First-principles data

At the DFT (PBEsol) level, the band of the Si-Si stretch of SiH2 bonded to two Si (mixed with the motion of the slab's own bonds; Si-Si stretch of SiH2 bonded to Si; one mode per cell) at the reacting site after the step Si2H6(g) → Si2H5* + H* (at the two atoms of one dimer (bare Si and bare Si)) on clean, 2×1-reconstructed (001) face of silicon (slab model with a cell area of 2.4 nm²) (remark: the product may have lower forms) shows a harmonic vibrational frequency of 447 1/cm.